First-principles data

ScAl3 (Pm-3m), H atoms randomly occupying interstitial sites, defect-to-lattice-site ratio 2.9:100, initialized at the site selected by a machine-learned force field; r2SCAN on PBEsol geometries (remark: the interstitials may not be on their most stable site); DOS at EF 0.30 states/(eV atom)
TiN (Fm-3m), free-standing [100] nanowire (d = 0.48 nm), wire stoichiometry Ti4N4, 8 atoms in the 1D unit cell; PBEsol on rescaled r2SCAN geometries; DOS at EF 0.399 states/(eV atom)
RuSi (Pm-3m), Si lattice sites left vacant at random, defect-to-lattice-site ratio 6.1:100, corresponding to 12% of the silicon positions; r2SCAN on PBEsol geometries; DOS at EF 0.40 states/(eV atom)
AuAl (P21/m), randomly placed Al vacancies, 6.0 per 100 lattice sites, or 12% of the Al sites; LDA on PBEsol geometries (remark: the perfect host distorts too; a cell changed shape, which a film might not allow); DOS at EF 0.26 states/(eV atom)
CoSi2 (Fm-3m), freestanding 3.07-nm-thick (111)-oriented thin film, 30 atomic layers, Si termination top and bottom, bulk-truncated d12(Si–Co) = 0.77 Å; r²SCAN; DOS at EF 0.405 states/(eV atom)
Al4Ca (I4/mmm), randomly placed Ca vacancies, 6.0 per 100 lattice sites, or 30% of the Ca sites; LDA on PBEsol geometries (remark: a cell changed shape, which a film might not allow); DOS at EF 0.30 states/(eV atom)
AlRu (Pm-3m), chlorine atoms randomly occupying ruthenium lattice sites, defect-to-lattice-site ratio 6.1:100, corresponding to 12% of the ruthenium positions; GGA-PBEsol (remark: many defects may have changed form on relaxing); DOS at EF 0.56 states/(eV atom)
AlNi (Pm-3m), freestanding 1.29-nm-thick (100)-oriented thin film, ordered array of 6.1 oxygen adatoms per nm² on the upper face of 9 atomic layers ending in aluminum on both sides; RPBE on rescaled r2SCAN geometries; electronic density of states D(EF) per atom of the conducting material 0.535 states/(eV atom)